Calculated properties

pristine Rh(111), surface Rh atom (bonded to 9 Rh, and to Si of the adsorbate; level with the adsorbate-free surface's top heavy atom; one of 2 alike) beside the adsorbed product of the step SiH2Cl* → SiH2* + Cl* (earlier: SiH2Cl2 dissociates at its bond to Cl), coverage 1.01 per nm² | r²SCAN+rVV10 (remark: the product may have lower forms) | shortest bond length Rh-Rh 2.62 Å | longest bond length Rh-Rh 2.80 Å | bond length Rh-Si (to the adsorbate) 2.28 Å